DFT results

Formula, System, Functional, Distance between the central Si and the leaving Sn [angstrom], Imaginary frequency (absolute value) [cm-1]
second transition state of Si-Sn bond rupture in the wet etching of SiGeSn by aqueous HF₂⁻ (cluster model SiH₂(OH)-SnH₃), "3 further explicit waters, etchant at 1 mol/L, associative path; at this point: Si-Sn breaks", B3LYP-D4/C-PCM, 3.019, 51
TS2 for the aqueous HO₂⁻ oxidation of the Si-Sn bond in the SiH₂(OH)-SnH₃ cluster model of SiGeSn, "3 further explicit waters, etchant at 1 mol/L, multistep oxidation; at this point: Sn-O forms, Si-Sn breaks, O-O breaks and H transfer", B3LYP-D4/C-PCM, 2.755, 307